Calculated properties

r2SCAN + spin-orbit coupling gives RBBF (R-3c) a valence-band spin-splitting energy of 0.00 meV, a linear-in-k valence-band spin-splitting parameter of 0.00 eV Å, a conduction-band spin splitting of 0.00 meV and a CB spin-splitting coefficient α of 0.00 eV Å.